First-principles data

1. gallium zinc oxide (amorphous, 2 Ga per 1 Zn), Ga atom (bonded to 4 O; 3.65 Å from the defect) at an O vacancy holding one H (charge +1; as H on metal; the missing O was bonded to 2 Ga and 2 Zn; nearest metals Zn at 1.9 Å, Ga at 1.9 Å, Zn at 2.4 Å, Ga at 2.4 Å and Zn at 3.4 Å): LAK on r²SCAN geometries (remark: such values missed their lab check; a learned potential made the glass; the sign means little, as η is near 1) quadrupole coupling C_Q of ⁷¹Ga -8.8 MHz
2. non-crystalline In–Ga–Zn oxide with [In]:[Ga]:[Zn] = 2:3:1, Ga atom (bonded to 4 O; 3.37 Å from the defect) at an O vacancy with one H 3.0 Å away (charge -1; as H on metal; the missing O was bonded to 2 Ga and 1 Zn; the metals nearest to the vacant site are Zn at 1.8 Å, In at 2.0 Å, In at 2.5 Å, Ga at 3.3 Å and Ga at 3.5 Å): HSE06 on r²SCAN geometries (remark: such values missed their lab check; a learned potential made the glass; metals trap two of the electrons, and in HSE06 such forms are almost never as stable as charge +1; includes a lasting rearrangement of the glass) quadrupole coupling C_Q of ⁷¹Ga 13.2 MHz
3. amorphous In-Ga oxide (In:Ga = 1:5), Ga atom (bonded to 5 O at 1.89 to 1.97 Å), defect-free, quenched sample 4: r2SCAN meta-GGA (remark: such values missed their lab check; a learned potential made the glass) quadrupole coupling C_Q of ⁷¹Ga 19.7 MHz, field-gradient asymmetry η 0.56
4. non-crystalline In–Ga–Zn oxide with [In]:[Ga]:[Zn] = 3:1:1, Ga atom (bonded to 4 O at 1.81 to 1.91 Å), quenched structure 5, no defects: r2SCAN meta-GGA (remark: such values missed their lab check; a learned potential made the glass) quadrupole coupling C_Q of ⁷¹Ga 19.0 MHz, field-gradient asymmetry η 0.33